First-principles data

Q: What does r²SCAN give for InBP₂ [P3m1] (-0.75% equibiaxial strain in (0001))?
A: The strain component in the direction normal to (0001) is 0.227 %.

Q: What does r²SCAN give for V₂WN₃ [P3] (-1% equibiaxial strain in (0001))?
A: The strain component in the direction normal to (0001) is 0.521 %.

Q: What does GGA-PBEsol give for CsTmS₂ [R3̄m] (+1% equibiaxial strain in (0001))?
A: The strain component in the direction normal to (0001) is -0.555 %.

Q: What does r²SCAN give for Ga5As2Sb3 [R3m] (+1.5% biaxial strain in the (0001) plane)?
A: The strain component in the direction normal to (0001) is -0.666 %.

Q: What does HSE give for K₂ScInO₄ [P6̄m2] (+1% equibiaxial strain in (0001))?
A: The strain component in the direction normal to (0001) is -0.433 %.

Q: What does r²SCAN give for Y₃NiLiCuAl₃ [P6̄2c] (+0.8% equibiaxial strain in (0001))?
A: The strain component in the direction normal to (0001) is -0.741 %.

Task: estimate the HSE result for delafossite YCuO₂ [R3̄m] (+3% equibiaxial strain in (0001)).
Answer: strain component in the direction normal to (0001) -1.786 %

Q: What does r²SCAN give for BaGe₇P₁₂ [R3̄] (+1% equibiaxial strain in (0001))?
A: The strain component in the direction normal to (0001) is -0.475 %.

Q: What does r²SCAN give for Zr₅Si₄ [R3̄m] (+1.5% equibiaxial strain in (0001))?
A: The strain component in the direction normal to (0001) is -2.143 %.

Task: estimate the GGA-PBEsol result for InAlS₃ [R3c] (-1% equibiaxial strain in (0001)).
Answer: strain component in the direction normal to (0001) 0.761 %

Task: estimate the r2SCAN+rVV10 result for W₂MoVTe₈ [P3m1] (-1.5% equibiaxial strain in (0001)).
Answer: strain component in the direction normal to (0001) 0.779 %

Q: What does r²SCAN give for YZnAl [P6₃/mmc] (-3.6% equibiaxial strain in (0001))?
A: The strain component in the direction normal to (0001) is 3.892 %.